RPBE gives the Σ5 (310)[001] symmetric tilt grain boundary of face-centred cubic copper (0 K tensile test along the boundary normal without Poisson contraction, 40-site bicrystal, smallest width 3.6 Å, boundary separation 12 Å, cutoff energy 520 eV, strain referenced to the pristine bicrystal length, tensile positive) a normal stress (at 0% strain) of 0.7 GPa, a normal stress (at 3% strain) of 4.5 GPa, a normal stress (at 6% strain) of 7.6 GPa, a normal stress (at 9% strain) of 9.6 GPa, a normal stress (at 12% strain) of 11.5 GPa and a normal stress (at 15% strain) of 12.8 GPa.